Compound; Space group; Functional; Density of states within about 0.2 eV of the Fermi level [states/eV per atom]
Sb2AuTe4; P3m1; rev-vdW-DF2; 0.514